{"compound": "Ba2RuNbO6", "space_group": "P4/mmm", "method": "WC", "theoretical band gap [eV]": 0.00}
{"compound": "Cd3Se2Te", "space_group": "P3m1, #156", "system": "+1% equibiaxial strain in (0001)", "method": "DFT-LDA", "remark": "without LO-TO splitting", "ω_max(Γ) [cm-1]": 195}